Calculated properties

## non-crystalline SiOₓ of composition x = 1.5 (Si44O66 cell), one HF molecule, min.-energy site, 1 cell, d(center–nearest atom) = 2.42 Å in pristine glass, min. contact d(H···O) = 1.48 Å
r2SCAN+rVV10 results
remark: not checked against measurements; the glass is a bond-switching model
E(host + dissolved gas) − E(host) − E(free gas): -0.63 eV
zero-point energy correction to the solution energy: 0.07 eV

## hydroxylated low-quartz SiO2(0001) with 9.7 geminal Si-OH per nm², etch step (*O)SiF3 + HF(g) + NH3(g) → *OH + NH3(g) + SiF4(g) (HF breaking the last Si-O back bond, with NH3 as the proton's relay; once the site has reacted with 1 HF), 1.44 nm² supercell
transition-state theory on r2SCAN+rVV10 results
remark: this method missed its lab check on barriers; a barrierless path may exist; a lower path may exist; the products lie above the transition state
log10 of the rate coefficient in s⁻¹ for crossing the activation barrier from an intermediate, 25 °C: -8.0
log10 of the rate coefficient in s⁻¹ for crossing the activation barrier from an intermediate, 250 °C: 1.5
log10 of the rate coefficient in s⁻¹ for crossing the activation barrier from an intermediate, 600 °C: 6.5

## CF3C(O)2CHC(CF3)O on Ir(100)
r2SCAN+rVV10//rev-vdW-DF2 results
remark: the same calculation in rev-vdW-DF2 missed its lab check
formation energy relative to H2O(g), CH4(g), HF(g) and H2(g): 8.98 eV

## cubic diamond (carbon), substitutional Be (BeC), charge +1, spin 3/2, about Td symmetry, nucleus: C with 4 C at 1.54 Å, 4.36 Å from the atom with the most spin, mean of 12 alike
HSE06 results
smallest-magnitude principal value of the ¹³C hyperfine tensor: -0.76 MHz
middle principal component of the carbon-13 HFC tensor (ordered by magnitude): -1.45 MHz
largest-magnitude principal component of the carbon-13 HFC tensor: -1.46 MHz
core-polarization contribution to the ¹³C isotropic hyperfine coupling constant: -0.09 MHz

## water-induced Si–O bond scission of Si(OH)3-OH in aqueous medium, in neat water with 4 additional explicit waters, associative route
ωB97M-V/C-PCM//B3LYP-D4 results
remark: this method missed its lab check; in ωB97M-V/SMD it lies below a neighboring minimum, so is no barrier from that side
free energy of TS1 (Si–O formation with H transfer) relative to the isolated reactants at 25 °C: 89.3 kJ mol⁻¹
Gibbs free energy of TS2 (2 H transfers) relative to the separated reactants at 25 °C: 96.7 kJ mol⁻¹

## rutile TiO2 (space group P42/mnm), Y on Ti's site, charge 0, spin 1/2, about C1 symmetry, nucleus: O with 3 Ti at 1.95 to 1.99 Å, 2.73 Å from the atom with the most spin
HSE06 results
principal component of A(¹⁷O) with the smallest absolute value: -1.76 MHz
¹⁷O principal hyperfine coupling constant (middle by magnitude): -2.03 MHz
largest-magnitude principal value of the ¹⁷O hyperfine tensor: -16.3 MHz
core-polarization contribution to the ¹⁷O isotropic hyperfine coupling constant: 3.92 MHz

## vacancy-compensated Al-doped Hf0.5Zr0.5O2 in the antipolar Pbca structure, 6.25% Al on cation sites, 1.56% V_O on O sites, +1% biaxial strain relative to the polar phase's (001) plane, lowest-energy orientation for this phase, one Hf15Zr15Al2O63 SQS cell
PBEsol results
remark: not checked against measurements
total energy relative to the ferroelectric orthorhombic (Pca2_1) film: -0.7 meV per formula unit

## ZrSiO4 (zirconium orthosilicate) (space group I41/amd), N substitutional on O (NO), charge +2, spin 1/2, about C1 symmetry, nucleus: Si with 4 O at 1.60 to 1.78 Å, 2.58 Å from the atom with the most spin
PBEsol on HSE06 geometries results
remark: a lower, rearranged state exists; the isotropic part lacks core polarization
isotropic ²⁹Si hyperfine parameter A_iso: -24.3 MHz
²⁹Si anisotropic HFCC A_aniso (A∥ = A_iso + 2A_aniso): -3.58 MHz

## interstitial H in loosely packed, low-density amorphous InGaZnO4 (5.53 g/cm³), 168-atom model no. 3, EF = E_CBM, chemical potential from ½H2
HSE06 results
remark: a learned potential made the glass; not checked against measurements
E_form (q = +1, most stable site): -1.04 eV

## a single Pt adatom on bare InAs(110)
rev-vdW-DF2 results
remark: the same calculation in r2SCAN+rVV10 missed its lab check on metal adatoms; the adatom is metastable, as it's lower once it enters or rearranges the surface
adatom adsorption energy, E_ads = E(slab+atom) − E(slab) − E(atom): -4.925 eV

## the aqueous cleavage of the Si-N bond of SiF3-NHBH2 (a cluster model of SiBN) by OH⁻, 3 further explicit waters, etchant at 1 mol/L, associative path
r2SCAN-D4/SMD//B3LYP-D4 results
remark: this method missed its lab check
G_rel of the reactant complex (RC) at 25 °C, with the infinitely separated reactants set to zero: 24.6 kJ mol⁻¹
free energy of TS1 (Si–O formation with H transfer) relative to the isolated reactants at 25 °C: 31.6 kJ mol⁻¹
G(adduct intermediate) − G(separated reactants) at 25 °C: -71.6 kJ mol⁻¹
ΔG(separated reactants → TS2) for Si–N bond cleavage with 2 transfers of H at 25 °C: 11.9 kJ mol⁻¹
Gibbs free energy of the product complex relative to the separated reactants at 25 °C: -118.5 kJ mol⁻¹

## a-In–Ga–Zn–O with cation ratio In:Ga:Zn = 2:1:2, O atom (neighbours Ga at 1.83 Å (which has 4 O), Ga at 1.93 Å (5 O), In at 2.30 Å (5 O), In at 2.58 Å (7 O)), sample 5, generated by quenching, no defect introduced, smeared by 1 eV, energy axis anchored to the peak position measured for ZnO
r2SCAN with half a core hole results
remark: not checked against measurements; a learned potential made the glass
maximum cross-section σ_max of the 1st of 4 O K-edge absorption peaks: 1.07 Mb
O K-edge XAS peak cross-section (peak 2 of 4): 1.02 Mb
oxygen K-edge X-ray absorption cross section at peak 3 of 4: 0.92 Mb
absolute height of the 4th of 4 oxygen K-edge XAS peaks: 0.81 Mb

## a-In–Ga–Zn–O with cation ratio In:Ga:Zn = 1:3:6, O atom (bonded to 1 Ga and 2 Zn; 3.26 Å from the defect) at an O vacancy holding two H (charge 0; as two H on metals; the missing O was bonded to 4 Zn; nearest metals Zn at 1.8 Å, Zn at 2.1 Å, Zn at 2.4 Å, Zn at 2.8 Å and Ga at 3.4 Å)
r2SCAN results
remark: such values missed their lab check; a learned potential made the glass
¹⁷O QCC (C_Q): 5.05 MHz
asymmetry ηQ of the quadrupole coupling tensor: 0.25

## aqueous-phase hydrolysis of the In-As linkage by water in the InCl2(H2O)-AsH2 cluster representing InAs, model with 3 extra explicit waters, bond hydrolysis in pure water
ωB97M-V/SMD//B3LYP-D4 results
remark: this method missed its lab check; includes the metal's uptake of water; the metal may hold too few waters
electronic energy of the post-reaction complex with respect to the separated reactants: 0.6 kJ mol⁻¹

## Cu/Pt(111) (single adatom, 3% biaxial compression)
r2SCAN+rVV10 results
remark: the program warned about an electronic state
nearest-neighbor Pt distance at the saddle point of the minimum-barrier hop: 2.41 Å
saddle-point height over the outermost atom of the clean surface, lowest-energy hopping path: 1.90 Å
Bader charge in the transition state (TS) of the easiest hop: 0.42 e
adatom spin moment magnitude (Hirshfeld) at the lowest-barrier hopping saddle point: 0.00 Bohr magnetons

## a-InGaO (In:Ga = 3:1), O atom (bonded to 3 In and 1 Ga at 1.92 to 2.33 Å), defect-free quenched configuration #6
r2SCAN with semicore states results
remark: such values missed their lab check; a learned potential made the glass; the sign means little, as η is near 1
¹⁷O QCC (C_Q): -1.37 MHz

## bromine adatom on a free-standing trigonal-prismatic (2H) MoTe2 monolayer
HSE06 results
remark: not checked against measurements
neutral defect formation energy relative to bulk Br: 0.33 eV

## CoSi2 (cobalt disilicide) (space group Fm-3m), Cr substitutional on Co (CrCo)
r2SCAN results
net Bader charge of chromium: 0.19 e
atomic magnetic moment of chromium: 1.97 Bohr magnetons
minimum Cr-Si distance: 2.40 Å

## bilayer of a-HfO2 on top of a-In3GaZn2O8, O atom (bonded to 1 Zn at 2.01 Å and 3 In at 2.15 to 2.27 Å; 1.5 Å from the defect's centre; 3.4 Å into the amorphous In3GaZn2O8 from the interface) at an O vacancy (charge 0; 4.0 Å into the amorphous In3GaZn2O8 from the interface) in a stack
HSE06 ΔSCF results
remark: atoms' shifts narrowly missed their lab check; one small model of the interface; includes a wider rearrangement of the stack; atoms move off their sites; the defect has rebonded away from its first site
O 1s binding energy shift relative to the average inside the defect-free amorphous In3GaZn2O8: -0.18 eV

## cleavage of WCl5* into WCl4* + Cl* on a tetragonal WSi2(112) slab terminated by Si and pre-covered by 3.2 N(CH3)2 per nm², supercell area of 1.24 nm²
harmonic transition-state theory on rev-vdW-DF2 results
remark: this method missed its lab check on clean surfaces' barriers; only an estimate, as no saddle converged; may be too fast, as any rise to the separated fragments isn't counted
log10 of the forward rate coefficient in s⁻¹ at 200 °C: 10.8
log10 of the forward rate coefficient in s⁻¹ at 300 °C: 11.1
log10 of the forward rate coefficient in s⁻¹ at 400 °C: 11.2
log10 of the reactive sticking coefficient at 300 °C, neglecting site blocking by the layer: 0.0

## theta-Al2O3 (space group C2/m), Mg on Al's site next to a vacancy of O, in its lowest form at each charge
HSE06 results
remark: not checked against measurements
lowest eigenvalue of the elastic dipole tensor in charge state +1, with the Fermi level at the VBM (positive for lattice expansion): 3.6 eV
middle eigenvalue of the elastic dipole tensor, charge state +1, EF at the valence band maximum (positive for lattice expansion): 4.7 eV
largest elastic dipole eigenvalue at charge +1, Fermi energy at the valence-band maximum (positive if the lattice expands): 13.5 eV

## thermal ALD of TiN on N/Ti-terminated TiN(100) from Ti(N(CH3)2)3Cp, then (CH3)3CNH2, doses: 10 Pa for 2 s then 100 Pa for 10 s, with 5 s purges
a mean-field microkinetic model on r2SCAN+rVV10//rev-vdW-DF2 (worse than guessing on published processes) results
remark: this model missed its lab check; the model lacks some of a nitride's states, so a lack of growth may be false; growth from the precursor alone may be false; the model has no sink for the precursor's carbon, so any that stays limits growth; no growth of TiN; that may be false, as this functional puts deposition too far uphill
net N atom uptake per ALD cycle at 100 °C: 0.00 atoms/nm²
net Ti atom uptake per ALD cycle at 100 °C: 0.00 atoms/nm²

## TaB2 (tantalum diboride) (space group P6/mmm), Nb diffusion by exchange with a vacancy, on the Ta sublattice, in a pair with one Ta vacancy
optB86b-vdW on r2SCAN geometries results
remark: not checked against measurements; activation energies built on it missed their lab check
activation energy for migration within the (001) plane: 6.09 eV
upper bound on the 3D migration barrier: 8.27 eV
energy of the highest solute–vacancy exchange transition state above the lowest-energy solute–vacancy pair: 5.92 eV

## RuF5 on the Al/Ru-terminated (110) surface of RuAl
RPBE//rev-vdW-DF2 results
remark: the same calculation in rev-vdW-DF2 missed its lab check
binding energy to the surface (negative if bound): -3.82 eV
energy of formation from Ru(s), HF(g) and H2(g): 0.34 eV

## polar orthorhombic HfO2 (space group 29) with cation-site Sc at 12.5% and compensating O vacancies on 3.12% of the O sublattice, (001) thin film, in-plane biaxial strain 0%, one Hf28Sc4O62 quasirandom supercell, homogeneous ferroelectric switching along the Pbcm path in which O²⁻ penetrates the cation planes
LDA results
remark: the same calculation in r2SCAN+rVV10 missed its lab check; real films switch at far lower fields
Ec,int from the path's maximum slope, forward direction: 17.4 MV/cm
intrinsic coercive field from the maximum slope of the switching path, backward: 17.2 MV/cm

## adsorbed CH3OH → adsorbed CH2OH + adsorbed H on Ru(0001) bearing 1.9 adsorbed chd per nm², 1.59 nm² cell, chd: 1,3-cyclohexadiene
harmonic transition-state theory on optB88-vdW//rev-vdW-DF2 results
remark: the same calculation in rev-vdW-DF2 missed its lab check on clean surfaces' barriers; any barrier to entering the layer is left out
log10 of the reactive sticking coefficient at 300 °C, neglecting site blocking by the layer: -4.6

## a-InGaO (In:Ga = 1:2), Ga atom (bonded to 6 O; to 5 O without the defect; 3.88 Å from the defect) at an O vacancy holding one H (charge -1; as H on metal; the missing O was bonded to 3 In and 1 Ga; nearest metals Ga at 1.8 Å, In at 2.2 Å, In at 2.4 Å, In at 2.7 Å and Ga at 2.8 Å)
r2SCAN results
remark: not checked against measurements; a learned potential made the glass; metals trap two of the electrons, and in HSE06 such forms are almost never as stable as charge +1; includes a lasting rearrangement of the glass; without the cell's charged background, about 0.2 eV higher per unit of positive charge; with the core hole its sign may differ
initial-state ΔBE(Ga 1s) vs. the Ga mean in the defect-free film: -0.25 eV
defect-induced initial-state shift in the Ga 1s binding energy of the same atom: 0.03 eV

## dissociation of adsorbed HCOOH into adsorbed HCOO and H on CO-precovered Mo(321) (9.0 CO per nm²), supercell area of 1.11 nm²
rev-vdW-DF2 results
remark: the layer has a lower arrangement that the search missed; the search may have missed a lower arrangement of the layer
d(O–H) at the transition state for the bond being cleaved: 1.34 Å
magnitude of the TS imaginary frequency with the slab atoms held fixed: 1289 1/cm
q_Bader(ads) at the TS: -0.36 e
ZPE(TS) − ZPE(reactant state): -0.17 eV

## a-GaZnO (Ga:Zn = 5:1), Ga atom (neighbours O at 1.86, 1.92, 1.92, 2.04 and 2.13 Å; nearest metal Ga at 3.01 Å; 4.83 Å from the defect) at an O vacancy with two H 2.3 and 2.4 Å away (charge +1; as H2; the missing O was bonded to 3 Ga; the metals nearest to the vacant site are Ga at 1.7 Å, Ga at 2.6 Å, Ga at 2.8 Å, Ga at 2.9 Å and Ga at 3.4 Å)
HSE06 on r2SCAN geometries results
remark: a learned potential made the glass; this form is never the stable one in HSE06
s-orbital spin population in the atom's PAW sphere: 0.003 electrons
p-projected spin density integrated over the atomic PAW sphere: 0.002 electrons
d contribution to the atomic spin moment inside the PAW sphere: 0.001 electrons

## a-InGaO (In:Ga = 1:1), O atom (bonded to 1 In and 2 Ga at 1.85 to 2.25 Å), defect-free quenched configuration #6
r2SCAN with semicore states results
remark: such values missed their lab check; a learned potential made the glass
¹⁷O QCC (C_Q): 5.09 MHz

## dissociation of adsorbed TaCl into adsorbed Ta and Cl on Si-terminated TaSi2(10-12) precovered with 5.2 Cl per nm², supercell area of 1.53 nm²
harmonic transition-state theory on optB88-vdW//rev-vdW-DF2 results
remark: the same calculation in rev-vdW-DF2 missed its lab check on clean surfaces' barriers; the surface itself rearranges; the barrier may be too high, as the path starts above the reactants' lowest state; the saddle has no imaginary mode on a rigid slab; the layer rearranges into a higher form than its reference, and a lower one may exist; the barrier may be too low, as DFT didn't follow the whole path
log₁₀(k_−1/s⁻¹), reverse step, per site with θ = 1 for each reacting adsorbate, T = 300 °C: -5.6

## Nb substitutional at the In site of freestanding single-layer InSe
r2SCAN+rVV10 results
remark: such values missed their lab check
double donor level (2+/+) above Ev: -0.30 eV
double donor level (2+/+) below Ec: 2.37 eV
ε(+2/+1) vs. vacuum: -6.57 eV
donor level (+/0) above Ev: 0.58 eV
donor level (+/0) below Ec: 1.49 eV
ε(+1/0) vs. vacuum: -5.69 eV